DFT results

## nitrogen diffusion along the CSL heterointerface of Rh(111) and β-phase Si3N4(0001), 25:3 lattice match, 30° rotation, strains of 2% and 2% in Si3N4
RPBE results
remark: the same calculation in r2SCAN missed its lab check; an idealized interface
solute segregation energy from the preferred site in bulk rhodium (negative for binding): -1.28 eV

## Be diffusion along the Rh(111)/O-terminated α-quartz SiO2(0001) coincidence interface, 13:4 lattice match, 13.9° rotation, strains of -1.5% and -1.5% in SiO2
DFT (PBEsol) results
remark: the same calculation in r2SCAN missed its lab check; an idealized interface
solute segregation energy from the preferred site in bulk rhodium (negative for binding): -2.85 eV

## nitrogen diffusion along the Σ5 (310)[001] symmetric tilt grain boundary in fcc rhodium
DFT (PBEsol) results
remark: the same calculation in r2SCAN missed its lab check
solute segregation energy from the preferred site in bulk rhodium (negative for binding): -1.31 eV